{"formula": "cubic YOH", "sg": "F-43m", "xc": "HSE06", "heat of formation [eV/atom]": -2.42}
{"formula": "InCu2Sn4", "sg": "R-3m", "xc": "r2SCAN+SOC", "heat of formation [eV/atom]": 0.07}
{"formula": "CaNi2PdZn2", "sg": "P-3m1", "xc": "RPA@r2SCAN", "heat of formation [eV/atom]": -0.26}
{"formula": "Cu2HgSnSe2Te2", "sg": "Fmm2", "xc": "PBEsol", "heat of formation [eV/atom]": -0.17}
{"formula": "ordered Hg0.5Zn0.5Se", "sg": "Pmc2_1", "xc": "PBEsol", "heat of formation [eV/atom]": -0.42}
{"formula": "CaAgSi3", "sg": "I4mm", "xc": "PBEsol", "heat of formation [eV/atom]": -0.23}
{"formula": "MgCdHg2Te4", "sg": "P3m1", "xc": "PBEsol", "heat of formation [eV/atom]": -0.36}
{"formula": "TiPtAg", "sg": "I4mm", "xc": "r2SCAN", "heat of formation [eV/atom]": -0.55}
{"formula": "ordered PbSe0.5Te0.5", "sg": "Pmmn", "xc": "r2SCAN+SOC", "heat of formation [eV/atom]": -0.48}
{"formula": "Ga2BiSbSe8", "sg": "Cmmm", "xc": "r2SCAN", "heat of formation [eV/atom]": -0.07}
{"formula": "Y6Pt3Al2Ga", "sg": "C2", "xc": "HSE06", "heat of formation [eV/atom]": -0.99}
{"formula": "ordered Mg1.5Zn0.5Ag", "sg": "P4/mmm", "xc": "PET-MAD-S 1.6 (machine-learned potential)", "heat of formation [eV/atom]": -0.18}
{"formula": "Hf2SbS", "sg": "R3m", "xc": "OFR2", "heat of formation [eV/atom]": -0.94}
{"formula": "Sr4GeTe5", "sg": "I4/mmm", "xc": "optB88-vdW", "remark": "doubtful: it includes the strain energy of another functional's geometry", "heat of formation [eV/atom]": -1.46}
{"formula": "Sn2HfSiO8", "sg": "Imm2", "xc": "PBEsol", "heat of formation [eV/atom]": -2.34}
{"formula": "V4ZnAlC2", "sg": "P-6m2", "xc": "r2SCAN", "heat of formation [eV/atom]": -0.53}
{"formula": "KLi2Sb", "sg": "R-3m", "xc": "HSE06", "heat of formation [eV/atom]": -0.65}
{"formula": "Ca2Sn2GeP", "sg": "P4mm", "xc": "HSE06", "remark": "doubtful: it includes the strain energy of another functional's geometry", "heat of formation [eV/atom]": -0.51}
{"formula": "TiRuCu2", "sg": "P4/mmm", "xc": "LAK", "heat of formation [eV/atom]": -0.24}
{"formula": "Pb2MgSSe2", "sg": "Imm2", "xc": "LDA", "heat of formation [eV/atom]": -0.76}
{"formula": "YAlSe3", "sg": "R3m", "xc": "optB86b-vdW", "heat of formation [eV/atom]": -1.28}
{"formula": "MgCdHgZnTe4", "sg": "Pm", "xc": "r2SCAN", "heat of formation [eV/atom]": -0.58}
{"formula": "MgCd2Zn2O5", "sg": "Imm2", "xc": "r2SCAN", "heat of formation [eV/atom]": -1.67}
{"formula": "Ca2MgO3", "sg": "P-3m1", "xc": "LDA", "heat of formation [eV/atom]": -3.25}
{"formula": "GaAlAsSb", "sg": "Pmm2", "xc": "r2SCAN+SOC", "remark": "doubtful: it includes the strain energy of another functional's geometry", "heat of formation [eV/atom]": -0.36}
{"formula": "YTlSnI6", "sg": "P312", "xc": "LDA", "heat of formation [eV/atom]": -1.25}
{"formula": "Mg3InGe8", "sg": "R-3m", "xc": "PBEsol", "heat of formation [eV/atom]": 0.00}
{"formula": "Ca6Se3S2", "sg": "C2/m", "xc": "PBEsol", "heat of formation [eV/atom]": -1.88}
{"formula": "NiSbSe", "sg": "Pmn21", "xc": "r2SCAN", "heat of formation [eV/atom]": -0.31}
{"formula": "Au2In2TeSe3", "sg": "C2", "xc": "MACE-MPA-0 (machine-learned potential)", "heat of formation [eV/atom]": -0.31}
{"formula": "Be2Ge2P3Sb", "sg": "C2", "xc": "optB86b-vdW", "heat of formation [eV/atom]": -0.17}
{"formula": "SrPd2In", "sg": "R-3m", "xc": "PBEsol", "heat of formation [eV/atom]": -0.62}